Simulation summary

HfNb3O6 [R-3] by r2SCAN (remark: doubtful) → mean electron mass 2.79 electron masses
LuAg4 [I4/m, No. 87] by HSE06 → density of states within about 0.2 eV of the Fermi level 0.273 states/eV per atom, shear modulus (Hill average) 31.58 GPa, Young's modulus (Hill average) 84.32 GPa, elastic constant C11 114.1 GPa, elastic constant C12 65.67 GPa, elastic constant C13 76.71 GPa
Sc3Au2Al2Zn2 [Cm] by r2SCAN → energy of formation -0.7 eV per atom
aluminium titanate (Al2TiO5) [Pnnm, No. 58], +3% biaxial strain in the (010) plane, other dimensions held by rigid-ion Morse (force field) → energy relative to the unstrained cell 21.72 meV/atom, mean in-plane stress, positive in tension 9.224 GPa
InAl4Sb5 [Imm2] by GW (G₀W₀@r2SCAN) → theoretical band gap 1.7 eV
In2AlN2As [P3m1] by PBEsol → extinction coefficient at 589 nm 2.508, extinction coefficient at 193 nm 1.465
Ca4MgTe5 [R-3m], at 1.5 GPa by r2SCAN → theoretical smallest direct gap 2.759 eV
BaIr2Ga5 [Immm, No. 71] by optPBE-vdW → volume 21 Å³ per atom